DFT results

[r2SCAN+rVV10 shifted to the HSE06 gap] K8SnSb4 (Fd-3m): 589 nm absorption coefficient due to k-conserving transitions = 7.5 per μm, η_max of an ideal 0.5 μm thick solar cell (direct transitions only) = 26.7 %